Calculated properties

compound & space group & case & functional & remark & result \\
\hline
HgPtCs$_{2}$Br$_{6}$ & I4/mmm & neutral Br vacancy (next to 1 Pt), 30 atoms/cell & LDA & - & net spin moment of the cell 0.983 μB; largest spin moment on one atom 0.363 μB \\
Sr3Al2P4 & C2/c & Ti substituting for Al, 25% Ti & BLYP & - & net spin moment of the cell 0.999 μB; largest spin moment on one atom 0.549 μB \\
enargite-type Cu$_{3}$PSe$_{4}$ & - & Co at the Cu position (site 2 of 2), 1 of 12 replaced & r²SCAN & - & net spin moment of the cell 2 μB; largest spin moment on one atom 1.858 μB \\
ordered Rb$_{1.5}$K$_{0.5}$ZnGe & No. 6 & neutral H interstitial (H$_\text{i}$), 32-atom cell & LDA & doubtful & net spin moment of the cell 0.000 μB; largest spin moment on one atom 0.000 μB \\
CuC$_{4}$N$_{2}$H$_{4}$Cl$_{2}$ & - & neutral Cl vacancy in a sheet, 26 atoms/cell & WC & - & net spin moment of the cell 1 μB; largest spin moment on one atom 0.321 μB \\
PtN$_{2}$O$_{2}$ & R$\bar{3}$m & Au at the Pt position, 1 of 7 replaced & LDA+U & - & net spin moment of the cell 1 μB; largest spin moment on one atom 0.336 μB \\
AlGaCu$_{2}$S$_{2}$Se$_{2}$ & C2 & Cl at the S position, dopant: Cl, 12.5% & vdW-DF & - & net spin moment of the cell 0.969 μB; largest spin moment on one atom 0.397 μB \\
AlGaNiO$_{4}$ & Imma & neutral O vacancy (next to 1 Al, 1 Ga and 2 Ni), 28 atoms/cell & PBEsol & not the ground state; doubtful: the moment doesn't fit the electron count, so bands are partly filled on this k-mesh & net spin moment of the cell 7.872 μB; largest spin moment on one atom 1.545 μB \\
PtSr$_{2}$H$_{4}$ & I4/mmm & Co at the Pt position, 1 of 5 replaced & r²SCAN & - & net spin moment of the cell 1 μB \\
CrBiF$_{6}$ & R$\bar{3}$ & neutral Bi vacancy, 32 atoms/cell & PBEsol & - & net spin moment of the cell 9 μB; largest spin moment on one atom 2.463 μB \\
CdV$_{2}$Br$_{6}$ & - & neutral vanadium on the Br site (next to 3 V) in a sheet, 27 atoms/cell & HLE17 & not the ground state & net spin moment of the cell 22 μB; largest spin moment on one atom 3.167 μB \\
MnK$_{6}$Te$_{4}$ & P6$_{3}$mc & Fe at the Mn position, 1 of 4 replaced & r2SCAN+rVV10 & - & net spin moment of the cell 19 μB; largest spin moment on one atom 4.501 μB \\
Fe1 Ru1 Te4 & No. 10 & neutral Ru vacancy defect, 24-atom cell & r²SCAN & doubtful: the moment doesn't fit the electron count, so bands are partly filled on this k-mesh & net spin moment of the cell 1.852 μB; largest spin moment on one atom 0.897 μB \\
modified spinel Mg$_{2}$SiO$_{4}$ & - & Ni at the Si position, 1 of 4 replaced & TASK & - & net spin moment of the cell 3.993 μB; largest spin moment on one atom 2.091 μB \\
Cd$_{3}$MgO$_{4}$ & Cmmm & neutral Mg vacancy, 32 atoms/cell & SCAN & doubtful: the moment doesn't fit the electron count, so bands are partly filled on this k-mesh & net spin moment of the cell 0.803 μB; largest spin moment on one atom 0.070 μB \\
MoNCl3 & P-1 & neutral N vacancy (site 2 of 2), 40-atom cell & r2SCAN+rVV10 & - & net spin moment of the cell 3 μB \\
Cs$_{2}$Sb$_{2}$Al$_{2}$O$_{7}$ & P$\bar{3}$m1 & Ba at the Cs position, 1 of 6 replaced & PBEsol & doubtful: the moment doesn't fit the electron count, so bands are partly filled on this k-mesh & net spin moment of the cell 0.554 μB; largest spin moment on one atom 0.009 μB \\
m-ZrO$_{2}$ & - & Ca at the Zr position, 1 of 8 replaced & LDA & - & net spin moment of the cell 2 μB; largest spin moment on one atom 0.531 μB \\
Mn2CoAl & F-43m & Cu substituting for Co, 25% Cu & BLYP+SOC & doubtful: the moment doesn't fit the electron count, so bands are partly filled on this k-mesh & net spin moment of the cell 20.38 μB; largest spin moment on one atom 2.767 μB; largest orbital moment on one atom, in size 0.072 μB \\
BaO & P4$_{2}$/mnm & La at the Ba position, 1 of 16 replaced & r2SCAN+D3(BJ) & doubtful & net spin moment of the cell 0.250 μB; largest spin moment on one atom 0.006 μB \\
Al$_{3}$BP$_{2}$As$_{2}$ & R3m & neutral B vacancy, 32 atoms/cell & GAM & - & net spin moment of the cell 1.002 μB; largest spin moment on one atom 0.120 μB \\
Mo$_{2}$Cu$_{3}$O$_{9}$ & P$\bar{1}$ & Zn at the Cu position (site 1 of 3), 1 of 6 replaced & r2SCAN+rVV10 & - & net spin moment of the cell 5 μB; largest spin moment on one atom 0.680 μB \\
Ga$_{7}$Te$_{10}$ & R32 & Co at the Te position (site 2 of 5), 1 of 20 replaced & PBEsol & - & net spin moment of the cell 1 μB; largest spin moment on one atom 0.825 μB \\
IrLi$_{3}$O$_{4}$ & P$\bar{1}$ & K at the Li position (site 1 of 2), 1 of 18 replaced & r²SCAN & - & net spin moment of the cell 0.000 μB; largest spin moment on one atom 0.948 μB \\